Calculated properties

Formula, Space group, experiment, Method, Lattice constant a [Å], Length of lattice vector c [Å], Density [g cm⁻³], Average nearest-neighbor distance ⟨dNN⟩ [Å], Smallest first-neighbour distance of germanium [Å], First-shell Ge bond distance (max.) [Å]
Zr3GeO8, "I-42m, tetragonal", "a = 5.005, c = 10.55 Å (neutron diffraction)", r²SCAN, 5.015, 10.49, 5.968, 1.944, 1.776, 1.776